Compound & Symmetry & Case & Method & Remark & Result \\
\hline
Ti2Rh6B & Fm-3m & (111) surface, 9.0 Å film & HISS & - & average DOS within approximately ±0.2 eV of the Fermi level 0.721 states/eV per atom \\
La$_{6}$Co$_{2}$Pd & P-31m, No. 162 & - & r²SCAN+rVV10 & - & average DOS within approximately ±0.2 eV of the Fermi level 0.998 states/eV per atom \\
TaVMoC$_{2}$ & R3m, No. 160 & (11-20) facet, 6.0 Å thick film & optB88-vdW & - & average DOS within approximately ±0.2 eV of the Fermi level 0.754 states/eV per atom \\
Hf$_{6}$Sn$_{2}$Ge & - & (10-10) slab, film thickness ~13 Å, plane indexed on the ordered lattice, Pb replacing the outermost Sn atoms & HSE06 hybrid DFT & - & average DOS within approximately ±0.2 eV of the Fermi level 0.512 states/eV per atom \\
Ta4PtNi & - & (101) film, about 8 Å thick, with Cu for the outermost Ni & r2SCAN meta-GGA & - & average DOS within approximately ±0.2 eV of the Fermi level 0.950 states/eV per atom \\
TiNbMnRu & P4mm, No. 99 & (110) facet, 6.4 Å thick film & r2SCAN meta-GGA & doubtful & average DOS within approximately ±0.2 eV of the Fermi level 0.734 states/eV per atom; degree of spin polarisation around E$_{F}$ -27.39 %; max. atomic spin moment m$_{s}$ 3.387 μ_B \\
Sc$_{5}$ZrAu$_{4}$ & P4/mmm, No. 123 & (101) facet, 9.8 Å thick film & mBEEF & - & average DOS within approximately ±0.2 eV of the Fermi level 1.046 states/eV per atom \\
LuFe$_{4}$Ge$_{2}$ & P4$_{2}$/mnm, No. 136 & (100) facet, 10.5 Å thick film & DFT (PBEsol) & - & average DOS within approximately ±0.2 eV of the Fermi level 0.747 states/eV per atom; degree of spin polarisation around E$_{F}$ -9.35 %; max. atomic spin moment m$_{s}$ 2.138 μ_B \\